First-principles data

Compound & Functional & Remark & Result \\
\hline
Nb single atom on a free-standing 1H-WS2 monolayer with a single O-for-S substitution in the top S layer & r²SCAN+rVV10 & not checked against measurements; a trap on the path costs more to leave; from below, a trap on the path costs more to leave; assumes that the spin changes freely & penetration barrier from above, relative to the landing site 3.10 eV; activation energy for passing through the sheet from below, starting from the landing site 2.65 eV \\
single Ca atom on freestanding 1T-HfS2 monolayer with two S vacancies at nearest sites on opposite faces & RPBE on r²SCAN+rVV10 geometries & not checked against measurements & Eb for penetration through the sheet, from the landing site 1.88 eV \\
one Cs atom on free-standing monolayer 1T-TiS2 with one S vacancy in the upper face & r²SCAN+rVV10 & not checked against measurements & penetration barrier from above, relative to the landing site 6.50 eV; activation energy for passing through the sheet from below, starting from the landing site 6.38 eV \\
Ga single atom on a free-standing 1H-TaS2 monolayer with a single O-for-S substitution in the top S layer & r²SCAN+rVV10 on rev-vdW-DF2 geometries & not checked against measurements; noisy, as this method makes the sheet falsely magnetic & penetration barrier from above, relative to the landing site 4.46 eV; activation energy for passing through the sheet from below, starting from the landing site 4.33 eV \\
one S atom on free-standing graphene bearing a 21.8° tilt boundary built from pentagons and heptagons & RPBE-D3(0) on r²SCAN+rVV10 geometries & r2SCAN+rVV10 missed the one such barrier measured; bonds of the sheet break open; a lower site may be missing; the atom probably desorbs more easily than it passes; partly strain, at r2SCAN+rVV10's lattice constant & ΔE‡ for passage through the sheet (from the landing site) 4.74 eV \\
single Ca atom on freestanding monolayer 1H-WS2 with one W and its six coordinating S atoms removed & r²SCAN+rVV10 & not checked against measurements; the empty opening is metastable; leaving the opening costs more & Eb for penetration through the sheet, from the landing site 0.68 eV \\
single Hf atom on freestanding 1T-HfSe2 monolayer with two Se vacancies at nearest sites on opposite faces & RPBE on r²SCAN+rVV10 geometries & not checked against measurements; the empty opening is metastable & Eb for penetration through the sheet, from the landing site 1.33 eV \\
one strontium atom on an unsupported 1H-phase MoSe2 monolayer with one selenium vacancy on the upper side & RPBE on r²SCAN+rVV10 geometries & not checked against measurements; assumes that the spin changes freely & penetration barrier from above, relative to the landing site 6.70 eV; activation energy for passing through the sheet from below, starting from the landing site 5.11 eV \\
one Sc atom on free-standing monolayer 1T-PtS2 with one S vacancy in the upper face & HSE06+rVV10 on r²SCAN+rVV10 geometries & not checked against measurements; from below, a trap on the path costs more to leave & penetration barrier from above, relative to the landing site 1.68 eV; activation energy for passing through the sheet from below, starting from the landing site 1.27 eV \\
one Na atom on free-standing monolayer 1H-MoS2 with two S vacancies, one in each face and as close as they can be, at 6% biaxial tension & HSE06+rVV10 on r²SCAN+rVV10 geometries & not checked against measurements; the highest hop lies on one face, not in the crossing & Eb for penetration through the sheet, from the landing site 0.33 eV \\
single Br atom on free-standing 1L h-BN with a four-atom vacancy of one N plus its three first neighbours & RPBE-D3(0) on r²SCAN+rVV10 geometries & r2SCAN+rVV10 missed the one such barrier measured; bonds of the sheet break open; the top is no saddle, but the path's highest minimum; a trap on the path costs more to leave; only between two bound sites, not for getting free; leaving the opening costs more; partly strain, at r2SCAN+rVV10's lattice constant & ΔE‡ for passage through the sheet (from the landing site) 0.00 eV \\
lone rhenium atom on a free-standing one-layer 1T-HfS2 membrane with one missing S atom in the top face & rev-vdW-DF2 on r²SCAN+rVV10 geometries & not checked against measurements & penetration barrier from above, relative to the landing site 1.45 eV; activation energy for passing through the sheet from below, starting from the landing site 1.79 eV \\